Calculated properties

free-standing ZrO2 slab (parent phase: polar orthorhombic Pca21, orientation: (010), cation layers: 6), polar c axis, 1×2 supercell, clean surfaces by r2SCAN+rVV10 (remark: this method missed its lab check) -> expansion (+) or contraction (−) of the 1–2 cation layer spacing relative to bulk (numbering starts at the face with the higher vacuum level) 7.5 %, expansion (+) or contraction (−) of the 2–3 cation layer spacing relative to bulk (numbering starts at the face with the higher vacuum level) -3.9 %, expansion (+) or contraction (−) of the 3–4 cation layer spacing relative to bulk (numbering starts at the face with the higher vacuum level) 3.8 %, expansion (+) or contraction (−) of the 4–5 cation layer spacing relative to bulk (numbering starts at the face with the higher vacuum level) 0.0 %, expansion (+) or contraction (−) of the 5–6 cation layer spacing relative to bulk (numbering starts at the face with the higher vacuum level) -3.1 %
freestanding HfO2 membrane with (011) faces and 8 cation layers, derived from the monoclinic P21/c polymorph, 4 H2O adsorbed on each surface per 37 Å² cell by r2SCAN+rVV10 (remark: not checked against measurements) -> cation layer 1–2 spacing change vs. bulk (layer 1 at surface, avg. of both sides) 2.9 %, cation layer 2–3 spacing change vs. bulk (layer 1 at surface, avg. of both sides) -0.9 %, cation layer 3–4 spacing change vs. bulk (layer 1 at surface, avg. of both sides) 1.8 %, cation layer 4–5 spacing change vs. bulk (layer 1 at surface, avg. of both sides) -0.3 %
a free-standing (-111) film of 5 cation layers cut from monoclinic (P21/c) Hf0.5Zr0.5O2, Hf and Zr in alternate planes, with 4 HF taken up on each face per 44 Å² cell by r2SCAN+rVV10 (remark: not checked against measurements; sensitive to the arrangement of H) -> expansion (+) or contraction (−) of the 1–2 cation layer spacing relative to bulk (numbering starts at the face with the higher vacuum level) 0.6 %, expansion (+) or contraction (−) of the 2–3 cation layer spacing relative to bulk (numbering starts at the face with the higher vacuum level) 0.3 %, expansion (+) or contraction (−) of the 3–4 cation layer spacing relative to bulk (numbering starts at the face with the higher vacuum level) 0.3 %, expansion (+) or contraction (−) of the 4–5 cation layer spacing relative to bulk (numbering starts at the face with the higher vacuum level) 0.7 %